Relaxed structures from a DFT study of the reaction O-H* + TiF4 → O-TiF3* + HF (first ligand exchange) on hydroxylated α-Al2O3(0001), with 15.3 bridging OH per nm²

They can include metastable forms, forms that only their symmetry keeps from distorting, and reference structures, such as a clean host or a free molecule. Many lattices were held, and may come from another functional. Learned potentials proposed many of the starting structures, and made any amorphous part.

A slab (49 Al, 4 F, 21 H, 84 O and 1 Ti atoms), relaxed in r2SCAN+rVV10 with the first 35 atoms held:
159
Lattice="12.5758 0 0 -6.2879 10.891 0 0 0 22.5" pbc="T T F"
Al 0.001 0 6
Al 8.085 1.556 6
Al 3.594 3.112 6
Al -0.897 4.668 6
Al 7.187 6.224 6
Al 2.696 7.78 6
Al -1.796 9.335 6
O 11.002 0.59 6.137
O 1.299 1.069 6.137
O 3.871 1.453 6.137
O 6.511 2.146 6.137
O 9.383 2.625 6.137
O -0.621 3.009 6.137
O 2.019 3.702 6.137
O 4.892 4.181 6.137
O 7.464 4.565 6.137
O -2.472 5.258 6.137
O 0.401 5.737 6.137
O 2.972 6.121 6.137
O 5.612 6.814 6.137
O -4.091 7.293 6.137
O -1.519 7.677 6.137
O 1.121 8.369 6.137
O 3.994 8.848 6.137
O 6.565 9.233 6.137
O -3.37 9.925 6.137
O -0.498 10.404 6.137
O 2.074 10.789 6.137
Al 5.391 1.038 7.002
Al 0.899 2.594 7.002
Al 8.984 4.149 7.002
Al 4.492 5.705 7.002
Al 0.001 7.261 7.002
Al -4.491 8.817 7.002
Al 3.594 10.373 7.002
Al 2.694 0.516 7.278
Al 10.779 2.073 7.282
Al 6.291 3.63 7.278
Al 1.797 5.188 7.272
Al -2.696 6.743 7.278
Al 5.392 8.3 7.282
Al 0.9 9.856 7.28
O 4.278 0.065 8.279
O 6.789 0.558 8.281
O 9.602 0.933 8.285
O -0.217 1.622 8.286
O 2.294 2.111 8.267
O 5.109 2.486 8.272
O 7.87 3.175 8.283
O 10.38 3.666 8.276
O 0.61 4.044 8.276
O 3.38 4.735 8.269
O 5.891 5.226 8.274
O 8.699 5.596 8.276
O -1.117 6.293 8.273
O 1.398 6.786 8.275
O 4.211 7.157 8.271
O 6.971 7.847 8.277
O -3.094 8.337 8.275
O -0.286 8.713 8.279
O 2.479 9.405 8.28
O 4.992 9.899 8.287
O -4.775 10.266 8.278
Al 3.595 3.107 9.121
Al -0.909 4.666 9.14
Al 2.702 7.789 9.147
Al 8.09 1.553 9.161
Al 7.191 6.223 9.153
Al -1.805 9.335 9.152
Al -6.282 10.888 9.169
Al 5.393 1.03 9.611
Al 0.886 2.579 9.598
Al 8.974 4.143 9.616
Al 4.51 5.707 9.594
Al -0.011 7.281 9.593
Al -4.499 8.818 9.611
Al 3.602 10.381 9.625
O 3.862 1.668 10.445
O 2.209 3.595 10.421
O 0.202 5.646 10.438
O 2.979 6.347 10.427
O 8.363 0.122 10.467
O 11.193 0.492 10.5
O 1.112 0.959 10.465
O 6.689 2.031 10.473
O 9.2 2.523 10.481
O -0.613 3.239 10.481
O 4.704 4.071 10.454
O 7.453 4.785 10.463
O -2.285 5.142 10.455
O 5.801 6.703 10.454
O 8.293 7.181 10.454
O -1.527 7.898 10.464
O 1.304 8.249 10.471
O 3.809 8.737 10.466
O 6.564 9.457 10.471
O -3.187 9.814 10.462
O -0.68 10.287 10.472
Al 1.801 5.217 11.244
Al 2.688 0.515 11.405
Al 10.777 2.084 11.441
Al 6.288 3.626 11.417
Al -2.722 6.729 11.376
Al 5.398 8.29 11.411
Al 0.912 9.846 11.387
Al 12.558 0.007 11.749
Al 8.05 1.576 11.732
Al 3.602 3.099 11.66
Al -0.902 4.71 11.707
Al 7.151 6.234 11.723
Al 2.704 7.788 11.729
Al -1.823 9.354 11.717
H 0.893 3.299 12.443
O 2.413 2.053 12.549
O 0.733 4.261 12.53
O 4.232 7.297 12.534
O 6.923 0.42 12.599
O 9.577 1.122 12.592
O -0.447 1.507 12.642
O 5.094 2.665 12.572
O 7.649 3.098 12.628
O -1.983 3.585 12.629
O 3.159 4.656 12.55
O 6.001 5.116 12.589
O 8.692 5.75 12.551
O -1.348 6.209 12.602
O 1.655 6.577 12.614
O 6.773 7.757 12.619
O -2.959 8.219 12.584
H 7.531 8.366 12.647
O -0.282 8.82 12.597
O 2.256 9.295 12.621
O 5.129 9.758 12.601
O -4.76 10.45 12.582
O -2.226 10.874 12.616
H 4.798 0.617 12.676
H 8.388 3.73 12.658
H 3.911 5.279 12.659
H -0.779 6.989 12.655
H 3.016 9.901 12.686
H 0.874 6.987 12.993
H 0.006 1.922 13.387
H 7.283 0.182 13.459
H 9.73 1.359 13.508
H 2.642 1.956 13.484
H 5.108 2.909 13.503
H -1.679 3.441 13.531
H 6.273 4.881 13.48
H 8.874 5.96 13.467
H 4.303 7.29 13.492
H -2.675 7.982 13.471
H -0.157 9.163 13.487
H 5.421 9.459 13.467
H -4.556 10.658 13.495
Ti 1.941 4.638 14.285
F 0.846 3.15 14.73
F 3.232 3.419 14.84
F 3.121 5.883 14.905
F 0.63 5.637 15.005

A slab (49 Al, 4 F, 21 H, 84 O and 1 Ti atoms), relaxed in r2SCAN+rVV10 with the first 35 atoms held:
159
Lattice="12.5758 0 0 -6.2879 10.891 0 0 0 22.5" pbc="T T F"
Al 0.001 0 6
Al 8.085 1.556 6
Al 3.594 3.112 6
Al -0.897 4.668 6
Al 7.187 6.224 6
Al 2.696 7.78 6
Al -1.796 9.335 6
O 11.002 0.59 6.137
O 1.299 1.069 6.137
O 3.871 1.453 6.137
O 6.511 2.146 6.137
O 9.383 2.625 6.137
O -0.621 3.009 6.137
O 2.019 3.702 6.137
O 4.892 4.181 6.137
O 7.464 4.565 6.137
O -2.472 5.258 6.137
O 0.401 5.737 6.137
O 2.972 6.121 6.137
O 5.612 6.814 6.137
O -4.091 7.293 6.137
O -1.519 7.677 6.137
O 1.121 8.369 6.137
O 3.994 8.848 6.137
O 6.565 9.233 6.137
O -3.37 9.925 6.137
O -0.498 10.404 6.137
O 2.074 10.789 6.137
Al 5.391 1.038 7.002
Al 0.899 2.594 7.002
Al 8.984 4.149 7.002
Al 4.492 5.705 7.002
Al 0.001 7.261 7.002
Al -4.491 8.817 7.002
Al 3.594 10.373 7.002
Al 2.694 0.517 7.279
Al 10.778 2.073 7.281
Al 6.292 3.629 7.278
Al 1.796 5.189 7.274
Al -2.694 6.743 7.279
Al 5.392 8.298 7.278
Al 0.898 9.856 7.279
O 4.272 0.071 8.281
O 6.786 0.56 8.278
O 9.597 0.93 8.281
O -0.216 1.622 8.283
O 2.293 2.115 8.279
O 5.105 2.488 8.279
O 7.872 3.175 8.28
O 10.385 3.665 8.28
O 0.613 4.042 8.279
O 3.379 4.732 8.273
O 5.893 5.224 8.274
O 8.705 5.595 8.276
O -1.115 6.293 8.275
O 1.398 6.787 8.275
O 4.214 7.156 8.269
O 6.974 7.844 8.277
O -3.094 8.34 8.274
O -0.285 8.715 8.278
O 2.478 9.404 8.278
O 4.989 9.892 8.277
O -4.778 10.268 8.278
Al 3.595 3.112 9.136
Al -0.903 4.671 9.147
Al 2.702 7.787 9.145
Al 8.085 1.553 9.16
Al 7.198 6.22 9.152
Al -1.803 9.337 9.156
Al 6.285 10.885 9.153
Al 5.385 1.04 9.612
Al 0.891 2.583 9.601
Al 8.986 4.141 9.616
Al 4.513 5.707 9.589
Al -0.01 7.28 9.603
Al -4.495 8.812 9.61
Al 3.588 10.37 9.614
O 0.209 5.633 10.438
O 2.98 6.347 10.412
O 5.81 6.695 10.45
O 8.356 0.113 10.469
O 11.185 0.473 10.468
O 1.104 0.96 10.471
O 3.85 1.685 10.468
O 6.694 2.036 10.462
O 9.204 2.513 10.475
O -0.599 3.228 10.493
O 2.199 3.605 10.455
O 4.703 4.076 10.46
O 7.465 4.783 10.46
O -2.276 5.135 10.461
O 8.307 7.18 10.46
O -1.525 7.906 10.456
O 1.306 8.258 10.474
O 3.798 8.734 10.465
O 6.555 9.445 10.46
O -3.193 9.812 10.464
O -0.696 10.299 10.458
Al 1.804 5.238 11.261
Al 2.68 0.511 11.389
Al 10.789 2.066 11.416
Al 6.297 3.624 11.395
Al -2.682 6.738 11.389
Al 5.389 8.27 11.397
Al 0.878 9.858 11.385
Al 8.064 1.568 11.738
Al 3.586 3.133 11.693
Al -0.898 4.687 11.721
Al 7.178 6.235 11.719
Al 2.67 7.756 11.727
Al -1.82 9.362 11.732
Al 6.244 10.859 11.72
O 4.228 7.296 12.514
O 4.038 0.011 12.608
O 6.924 0.44 12.574
H 4.789 0.629 12.649
O 9.608 1.102 12.571
O 2.354 2.091 12.588
O 5.093 2.66 12.568
O 7.653 3.094 12.624
O -1.988 3.551 12.619
O 0.708 4.334 12.636
O 3.203 4.69 12.588
O 6.028 5.113 12.585
H 3.973 5.299 12.576
O 8.719 5.755 12.556
O -1.306 6.207 12.591
O 1.605 6.596 12.604
O 6.77 7.753 12.615
O -2.938 8.22 12.609
H 7.528 8.361 12.647
O -0.274 8.89 12.57
O 2.314 9.309 12.633
O 5.107 9.744 12.589
H 3.092 9.906 12.612
O -4.772 10.45 12.558
O -0.449 1.463 12.662
H 1.075 3.436 12.724
H 8.396 3.722 12.662
H -0.581 6.85 12.677
H 0.402 1.906 12.758
H 7.087 0.214 13.499
H 9.762 1.293 13.498
H 2.607 1.954 13.509
H 5.243 2.886 13.488
H -1.665 3.327 13.496
H 6.34 4.871 13.462
H 8.897 5.977 13.472
H 4.325 7.296 13.471
H -2.569 7.954 13.456
H -0.118 9.104 13.5
H 5.396 9.472 13.464
H -4.569 10.586 13.484
H 1.775 9.445 13.956
Ti 1.795 5.5 14.114
F 2.015 3.831 14.832
F 1.242 9.708 14.762
F 3.188 6.339 14.88
F 0.403 6.039 15.065

A slab (49 Al, 4 F, 21 H, 84 O and 1 Ti atoms), relaxed in r2SCAN+rVV10 with the first 35 atoms held:
159
Lattice="12.5758 0 0 -6.2879 10.891 0 0 0 22.5" pbc="T T F"
Al 0.001 0 6
Al 8.085 1.556 6
Al 3.594 3.112 6
Al -0.897 4.668 6
Al 7.187 6.224 6
Al 2.696 7.78 6
Al -1.796 9.335 6
O 11.002 0.59 6.137
O 1.299 1.069 6.137
O 3.871 1.453 6.137
O 6.511 2.146 6.137
O 9.383 2.625 6.137
O -0.621 3.009 6.137
O 2.019 3.702 6.137
O 4.892 4.181 6.137
O 7.464 4.565 6.137
O -2.472 5.258 6.137
O 0.401 5.737 6.137
O 2.972 6.121 6.137
O 5.612 6.814 6.137
O -4.091 7.293 6.137
O -1.519 7.677 6.137
O 1.121 8.369 6.137
O 3.994 8.848 6.137
O 6.565 9.233 6.137
O -3.37 9.925 6.137
O -0.498 10.404 6.137
O 2.074 10.789 6.137
Al 5.391 1.038 7.002
Al 0.899 2.594 7.002
Al 8.984 4.149 7.002
Al 4.492 5.705 7.002
Al 0.001 7.261 7.002
Al -4.491 8.817 7.002
Al 3.594 10.373 7.002
Al 2.694 0.519 7.277
Al 10.78 2.076 7.281
Al 6.29 3.632 7.277
Al 1.797 5.185 7.28
Al -2.694 6.741 7.279
Al 5.393 8.298 7.278
Al 0.898 9.855 7.277
O 4.271 0.068 8.269
O 6.79 0.558 8.276
O 9.594 0.928 8.281
O -0.216 1.622 8.278
O 2.294 2.115 8.275
O 5.105 2.488 8.275
O 7.871 3.178 8.276
O 10.382 3.669 8.278
O 0.616 4.046 8.278
O 3.378 4.735 8.279
O 5.89 5.224 8.273
O 8.703 5.597 8.275
O -1.11 6.29 8.28
O 1.398 6.79 8.287
O 4.211 7.157 8.279
O 6.972 7.843 8.276
O -3.094 8.336 8.271
O -0.277 8.711 8.284
O 2.478 9.4 8.283
O 4.987 9.891 8.279
O -4.776 10.265 8.274
Al 7.191 6.217 9.15
Al 2.704 7.779 9.142
Al -1.806 9.335 9.141
Al 8.084 1.56 9.152
Al 3.589 3.111 9.151
Al -0.896 4.666 9.155
Al -6.285 10.89 9.151
Al 5.379 1.053 9.595
Al 0.895 2.592 9.61
Al 8.986 4.146 9.611
Al 4.496 5.696 9.606
Al -0.001 7.263 9.615
Al -4.498 8.811 9.608
Al 3.597 10.375 9.605
O 2.962 6.338 10.448
O 5.806 6.694 10.448
O -0.713 10.303 10.422
O 8.365 0.094 10.478
O 11.187 0.48 10.46
O 1.111 0.958 10.458
O 3.864 1.677 10.455
O 6.704 2.029 10.451
O 9.201 2.507 10.464
O -0.619 3.237 10.463
O 2.203 3.588 10.462
O 4.708 4.068 10.46
O 7.466 4.782 10.458
O -2.282 5.144 10.464
O 0.221 5.638 10.47
O 8.303 7.181 10.458
O -1.52 7.902 10.456
O 1.324 8.279 10.511
O 3.795 8.745 10.482
O 6.558 9.453 10.454
O -3.192 9.806 10.458
Al 0.825 9.884 11.316
Al 2.691 0.511 11.386
Al 10.79 2.074 11.398
Al 6.297 3.619 11.387
Al 1.797 5.174 11.395
Al -2.691 6.738 11.391
Al 5.41 8.281 11.384
Al 12.553 0.015 11.72
Al 8.082 1.568 11.73
Al 3.575 3.126 11.719
Al -0.918 4.689 11.727
Al 7.171 6.235 11.719
Al 2.711 7.744 11.7
Al -1.826 9.345 11.712
O 6.953 0.414 12.529
O 4.25 7.284 12.524
O -0.251 8.905 12.535
H 4.802 0.621 12.615
O 9.62 1.1 12.573
O -0.416 1.537 12.619
O 2.442 1.995 12.595
O 5.116 2.641 12.56
O 7.659 3.083 12.623
O -2.044 3.556 12.602
O 0.625 4.224 12.57
O 3.172 4.65 12.613
O 6.043 5.099 12.593
H 3.926 5.268 12.645
O 8.711 5.763 12.561
O -1.32 6.212 12.621
O 1.572 6.686 12.628
O 6.767 7.761 12.606
O -2.937 8.22 12.605
H 3.302 9.849 12.633
O 5.109 9.78 12.565
O -4.772 10.425 12.554
O -2.22 10.873 12.604
H 0.345 2.143 12.651
H 8.411 3.7 12.663
H -0.57 6.831 12.661
H 7.514 8.382 12.65
O 2.482 9.302 12.835
H 2.799 1.722 13.445
H 6.399 4.842 13.448
H 4.433 7.5 13.446
H -0.15 9.205 13.45
H 6.965 0.222 13.473
H 9.76 1.322 13.496
H 5.284 2.886 13.471
H -1.689 3.282 13.453
H 0.789 4.452 13.486
H 8.878 6.003 13.474
H 1.922 6.383 13.473
H -2.565 7.953 13.451
H 5.329 9.517 13.467
H -4.613 10.633 13.476
Ti 2.437 9.26 14.79
F 0.692 9.916 14.811
F 4.17 8.632 14.852
F 1.871 7.767 15.561
F 2.967 10.756 15.58

A slab (49 Al, 4 F, 21 H, 84 O and 1 Ti atoms), relaxed in r2SCAN+rVV10 with the first 35 atoms held:
159
Lattice="12.5758 0 0 -6.2879 10.891 0 0 0 22.5" pbc="T T F"
Al 0.001 0 6
Al 8.085 1.556 6
Al 3.594 3.112 6
Al -0.897 4.668 6
Al 7.187 6.224 6
Al 2.696 7.78 6
Al -1.796 9.335 6
O 11.002 0.59 6.137
O 1.299 1.069 6.137
O 3.871 1.453 6.137
O 6.511 2.146 6.137
O 9.383 2.625 6.137
O -0.621 3.009 6.137
O 2.019 3.702 6.137
O 4.892 4.181 6.137
O 7.464 4.565 6.137
O -2.472 5.258 6.137
O 0.401 5.737 6.137
O 2.972 6.121 6.137
O 5.612 6.814 6.137
O -4.091 7.293 6.137
O -1.519 7.677 6.137
O 1.121 8.369 6.137
O 3.994 8.848 6.137
O 6.565 9.233 6.137
O -3.37 9.925 6.137
O -0.498 10.404 6.137
O 2.074 10.789 6.137
Al 5.391 1.038 7.002
Al 0.899 2.594 7.002
Al 8.984 4.149 7.002
Al 4.492 5.705 7.002
Al 0.001 7.261 7.002
Al -4.491 8.817 7.002
Al 3.594 10.373 7.002
Al 2.695 0.517 7.281
Al 10.778 2.072 7.28
Al 6.291 3.63 7.281
Al 1.797 5.188 7.272
Al -2.696 6.745 7.278
Al 5.392 8.298 7.279
Al 0.898 9.857 7.28
O 4.273 0.071 8.287
O 6.786 0.56 8.281
O 9.6 0.933 8.28
O -0.214 1.618 8.282
O 2.295 2.111 8.276
O 5.106 2.487 8.281
O 7.872 3.177 8.283
O 10.384 3.667 8.279
O 0.612 4.04 8.273
O 3.378 4.733 8.275
O 5.893 5.226 8.277
O 8.704 5.596 8.279
O -1.118 6.294 8.27
O 1.395 6.785 8.268
O 4.212 7.156 8.268
O 6.975 7.843 8.28
O -3.094 8.339 8.277
O -0.289 8.715 8.279
O 2.479 9.406 8.275
O 4.992 9.893 8.276
O -4.775 10.266 8.28
Al 3.596 3.109 9.142
Al -0.902 4.672 9.132
Al 2.698 7.787 9.135
Al 8.086 1.554 9.161
Al 7.196 6.221 9.153
Al -1.804 9.337 9.163
Al 6.288 10.88 9.156
Al 5.385 1.039 9.62
Al 0.891 2.573 9.595
Al 8.983 4.144 9.617
Al 4.507 5.711 9.595
Al -0.015 7.282 9.594
Al -4.489 8.81 9.616
Al 3.592 10.376 9.613
O 2.195 3.595 10.437
O 0.201 5.63 10.423
O 2.973 6.361 10.415
O 8.361 0.129 10.46
O 11.189 0.47 10.47
O 1.11 0.956 10.473
O 3.855 1.69 10.479
O 6.69 2.04 10.473
O 9.206 2.521 10.479
O -0.606 3.217 10.478
O 4.7 4.08 10.46
O 7.465 4.786 10.466
O -2.279 5.141 10.466
O 5.804 6.699 10.457
O 8.31 7.18 10.472
O -1.526 7.894 10.466
O 1.307 8.265 10.45
O 3.814 8.737 10.453
O 6.562 9.442 10.466
O -3.184 9.81 10.472
O -0.687 10.296 10.472
Al 1.808 5.221 11.241
Al 2.692 0.516 11.397
Al 10.788 2.054 11.425
Al 6.287 3.631 11.408
Al -2.681 6.735 11.413
Al 5.389 8.269 11.412
Al 0.906 9.87 11.399
Al 8.067 1.583 11.736
Al 3.573 3.167 11.707
Al -0.904 4.649 11.686
Al 7.172 6.234 11.717
Al 2.695 7.822 11.701
Al -1.802 9.356 11.741
Al 6.254 10.857 11.722
O 1.489 6.668 12.532
H 0.605 7.101 12.494
O 4.191 7.293 12.537
O 4.047 0.005 12.618
O 6.924 0.457 12.592
O 9.602 1.1 12.577
O 2.353 2.101 12.6
O 5.075 2.687 12.586
O 7.65 3.1 12.631
O -1.977 3.538 12.628
O 0.705 4.35 12.587
O 3.117 4.73 12.552
O 6.024 5.12 12.586
H 3.862 5.354 12.642
O 8.706 5.769 12.593
O -1.253 6.186 12.571
O 6.767 7.748 12.624
O -2.922 8.217 12.625
H 7.511 8.373 12.65
O -0.246 8.881 12.554
O 2.268 9.32 12.602
O 5.119 9.74 12.592
O -4.762 10.449 12.566
H 4.801 0.618 12.671
O -0.446 1.456 12.661
H 1.106 3.475 12.747
H 8.388 3.732 12.682
H 3.025 9.928 12.669
H 0.391 1.921 12.768
H 7.22 0.175 13.462
H 9.771 1.33 13.492
H 2.621 1.958 13.517
H 5.227 2.92 13.504
H -1.619 3.376 13.509
H 6.315 4.889 13.472
H -1.337 6.011 13.521
H 8.766 6.07 13.502
H 4.234 7.325 13.499
H -2.578 8.028 13.502
H -0.027 8.848 13.491
H 5.403 9.474 13.47
H -4.576 10.621 13.49
Ti 1.355 5.526 14.299
F -0.375 4.973 14.813
F 2.949 6.193 14.874
F 0.651 7.126 14.888
F 1.875 3.916 14.972

A slab (49 Al, 4 F, 21 H, 84 O and 1 Ti atoms), relaxed in r2SCAN+rVV10 with the first 35 atoms held:
159
Lattice="12.5758 0 0 -6.2879 10.891 0 0 0 22.5" pbc="T T F"
Al 0.001 0 6
Al 8.085 1.556 6
Al 3.594 3.112 6
Al -0.897 4.668 6
Al 7.187 6.224 6
Al 2.696 7.78 6
Al -1.796 9.335 6
O 11.002 0.59 6.137
O 1.299 1.069 6.137
O 3.871 1.453 6.137
O 6.511 2.146 6.137
O 9.383 2.625 6.137
O -0.621 3.009 6.137
O 2.019 3.702 6.137
O 4.892 4.181 6.137
O 7.464 4.565 6.137
O -2.472 5.258 6.137
O 0.401 5.737 6.137
O 2.972 6.121 6.137
O 5.612 6.814 6.137
O -4.091 7.293 6.137
O -1.519 7.677 6.137
O 1.121 8.369 6.137
O 3.994 8.848 6.137
O 6.565 9.233 6.137
O -3.37 9.925 6.137
O -0.498 10.404 6.137
O 2.074 10.789 6.137
Al 5.391 1.038 7.002
Al 0.899 2.594 7.002
Al 8.984 4.149 7.002
Al 4.492 5.705 7.002
Al 0.001 7.261 7.002
Al -4.491 8.817 7.002
Al 3.594 10.373 7.002
Al 2.695 0.518 7.281
Al 10.78 2.073 7.28
Al 6.292 3.63 7.278
Al 1.797 5.188 7.277
Al -2.696 6.743 7.277
Al 5.391 8.299 7.281
Al 0.9 9.855 7.277
O 4.276 0.068 8.278
O 6.788 0.556 8.273
O 9.601 0.93 8.275
O -0.212 1.623 8.28
O 2.296 2.123 8.287
O 5.109 2.489 8.278
O 7.871 3.176 8.276
O 10.38 3.669 8.271
O 0.622 4.043 8.284
O 3.376 4.732 8.283
O 5.886 5.223 8.279
O 8.698 5.598 8.274
O -1.118 6.292 8.269
O 1.4 6.782 8.275
O 4.205 7.152 8.28
O 6.97 7.846 8.278
O -3.096 8.339 8.275
O -0.285 8.712 8.275
O 2.482 9.402 8.276
O 4.992 9.893 8.278
O -4.774 10.269 8.278
Al 8.09 1.55 9.15
Al 3.603 3.112 9.142
Al -0.907 4.668 9.141
Al 0.003 -0.001 9.154
Al 7.189 6.222 9.151
Al 2.693 7.784 9.151
Al -1.801 9.335 9.151
Al 5.395 1.029 9.606
Al 0.898 2.595 9.615
Al 8.977 4.144 9.608
Al 4.495 5.708 9.605
Al -0.011 7.278 9.595
Al -4.495 8.815 9.61
Al 3.596 10.369 9.611
O 3.861 1.671 10.448
O 6.704 2.027 10.448
O 0.185 5.636 10.423
O 8.365 0.115 10.458
O 11.192 0.477 10.464
O 1.119 0.97 10.47
O 9.202 2.514 10.458
O -0.622 3.234 10.456
O 2.222 3.612 10.512
O 4.694 4.077 10.482
O 7.456 4.786 10.454
O -2.294 5.139 10.458
O 2.974 6.318 10.477
O 5.797 6.704 10.459
O 8.297 7.181 10.458
O -1.526 7.9 10.455
O 1.314 8.253 10.45
O 3.811 8.731 10.463
O 6.567 9.46 10.462
O -3.186 9.811 10.462
O -0.682 10.292 10.46
Al 1.723 5.218 11.315
Al 2.696 0.506 11.395
Al 10.783 2.07 11.391
Al 6.309 3.614 11.383
Al -2.699 6.735 11.386
Al 5.4 8.298 11.398
Al 0.907 9.843 11.387
Al 12.556 0.022 11.727
Al 8.069 1.568 11.718
Al 3.61 3.076 11.7
Al -0.928 4.679 11.712
Al 7.164 6.238 11.719
Al 2.693 7.793 11.73
Al -1.815 9.349 11.72
O 5.148 2.617 12.524
O 0.648 4.24 12.536
O 1.563 6.638 12.527
O 6.941 0.433 12.592
H 4.824 0.599 12.644
O 9.609 1.097 12.562
O -0.421 1.545 12.621
O 2.47 2.02 12.627
O 7.665 3.094 12.606
O -2.037 3.553 12.607
H 8.414 3.715 12.65
O 6.006 5.113 12.566
H 4.206 5.179 12.63
O 8.701 5.758 12.555
O -1.322 6.206 12.604
H -0.589 6.846 12.614
O 4.23 7.324 12.572
O 6.77 7.76 12.618
O -2.948 8.219 12.596
H 7.532 8.366 12.649
O -0.273 8.863 12.559
O 2.269 9.306 12.623
O 5.142 9.779 12.602
O -4.764 10.448 12.569
O -2.218 10.873 12.614
H 0.33 2.162 12.66
H 3.021 9.925 12.664
O 3.383 4.636 12.831
H 7.297 0.175 13.447
H 5.331 2.831 13.447
H 0.745 4.543 13.45
H -2.592 7.945 13.445
H 9.773 1.34 13.475
H 2.813 1.719 13.475
H -1.661 3.284 13.45
H 6.229 4.848 13.466
H 8.856 5.962 13.478
H 1.573 6.449 13.471
H 4.37 7.542 13.497
H -0.102 9.103 13.472
H 5.497 9.505 13.453
H -4.598 10.669 13.486
Ti 3.333 4.601 14.785
F 1.59 5.263 14.812
F 5.063 3.966 14.857
F 2.761 3.112 15.562
F 3.871 6.105 15.557

A slab (49 Al, 4 F, 21 H, 84 O and 1 Ti atoms), relaxed in r2SCAN+rVV10 with the first 35 atoms held:
159
Lattice="12.5758 0 0 -6.2879 10.891 0 0 0 22.5" pbc="T T F"
Al 0.001 0 6
Al 8.085 1.556 6
Al 3.594 3.112 6
Al -0.897 4.668 6
Al 7.187 6.224 6
Al 2.696 7.78 6
Al -1.796 9.335 6
O 11.002 0.59 6.137
O 1.299 1.069 6.137
O 3.871 1.453 6.137
O 6.511 2.146 6.137
O 9.383 2.625 6.137
O -0.621 3.009 6.137
O 2.019 3.702 6.137
O 4.892 4.181 6.137
O 7.464 4.565 6.137
O -2.472 5.258 6.137
O 0.401 5.737 6.137
O 2.972 6.121 6.137
O 5.612 6.814 6.137
O -4.091 7.293 6.137
O -1.519 7.677 6.137
O 1.121 8.369 6.137
O 3.994 8.848 6.137
O 6.565 9.233 6.137
O -3.37 9.925 6.137
O -0.498 10.404 6.137
O 2.074 10.788 6.137
Al 5.39 1.038 7.002
Al 0.899 2.594 7.002
Al 8.984 4.149 7.002
Al 4.492 5.705 7.002
Al 0.001 7.261 7.002
Al -4.49 8.817 7.002
Al 3.594 10.373 7.002
Al 2.694 0.519 7.277
Al 10.78 2.075 7.281
Al 6.29 3.632 7.277
Al 1.797 5.185 7.281
Al -2.694 6.741 7.28
Al 5.393 8.298 7.278
Al 0.898 9.855 7.277
O 4.271 0.068 8.269
O 6.79 0.558 8.276
O 9.594 0.928 8.281
O -0.216 1.622 8.278
O 2.294 2.116 8.275
O 5.105 2.488 8.275
O 7.871 3.178 8.276
O 10.382 3.669 8.278
O 0.616 4.046 8.278
O 3.378 4.736 8.278
O 5.89 5.224 8.273
O 8.703 5.597 8.276
O -1.11 6.29 8.28
O 1.398 6.79 8.287
O 4.211 7.157 8.279
O 6.972 7.844 8.277
O -3.094 8.336 8.271
O -0.277 8.711 8.285
O 2.478 9.4 8.283
O 4.987 9.891 8.28
O -4.776 10.266 8.274
Al 2.704 7.779 9.142
Al -1.806 9.335 9.141
Al 8.083 1.56 9.152
Al 3.589 3.111 9.152
Al -0.895 4.667 9.155
Al 7.192 6.217 9.15
Al -6.285 10.89 9.151
Al 5.379 1.053 9.595
Al 0.895 2.592 9.61
Al 8.986 4.146 9.611
Al 4.497 5.697 9.606
Al -0.001 7.263 9.615
Al -4.498 8.812 9.608
Al 3.597 10.375 9.606
O 2.962 6.339 10.447
O 5.806 6.695 10.449
O -0.713 10.303 10.423
O 8.365 0.093 10.479
O 11.187 0.48 10.461
O 1.111 0.959 10.458
O 3.865 1.677 10.455
O 6.704 2.029 10.451
O 9.201 2.507 10.464
O -0.619 3.236 10.463
O 2.204 3.588 10.462
O 4.708 4.069 10.46
O 7.466 4.782 10.458
O -2.282 5.143 10.464
O 0.221 5.637 10.469
O 8.304 7.181 10.458
O -1.52 7.901 10.456
O 1.323 8.279 10.512
O 3.795 8.745 10.483
O 6.558 9.453 10.455
O -3.192 9.807 10.458
Al 0.824 9.884 11.316
Al 2.692 0.512 11.385
Al 10.79 2.074 11.398
Al 6.297 3.62 11.387
Al 1.797 5.174 11.394
Al -2.691 6.737 11.391
Al 5.41 8.282 11.385
Al 12.554 0.015 11.72
Al 8.082 1.568 11.73
Al 3.575 3.126 11.72
Al -0.918 4.689 11.727
Al 7.171 6.236 11.719
Al 2.712 7.744 11.701
Al -1.827 9.346 11.712
O 6.952 0.414 12.529
O 4.25 7.284 12.524
O -0.252 8.905 12.535
H 4.803 0.621 12.615
O 9.62 1.098 12.574
O -0.416 1.537 12.619
O 2.442 1.996 12.595
O 5.117 2.641 12.56
O 7.66 3.082 12.623
O -2.044 3.555 12.603
O 0.625 4.224 12.569
O 3.172 4.65 12.613
O 6.043 5.1 12.593
H 3.925 5.268 12.645
O 8.712 5.763 12.561
O -1.32 6.212 12.621
O 1.571 6.686 12.626
O 6.768 7.761 12.606
O -2.936 8.22 12.606
O 5.11 9.779 12.567
H 3.296 9.853 12.635
O -4.771 10.426 12.555
O -2.219 10.873 12.604
H 0.345 2.144 12.65
H 8.411 3.7 12.663
H -0.569 6.83 12.661
H 7.515 8.383 12.651
O 2.479 9.301 12.836
H 2.8 1.722 13.444
H 6.399 4.842 13.448
H 4.431 7.499 13.447
H -0.152 9.206 13.449
H 6.965 0.223 13.473
H 9.76 1.324 13.496
H 5.285 2.885 13.472
H -1.687 3.28 13.452
H 0.79 4.452 13.485
H 8.878 6.003 13.474
H 1.916 6.385 13.474
H -2.563 7.951 13.45
H 5.332 9.516 13.468
H -4.609 10.638 13.475
Ti 2.429 9.254 14.792
F 0.687 9.917 14.812
F 4.16 8.622 14.856
F 1.855 7.758 15.551
F 2.961 10.746 15.59
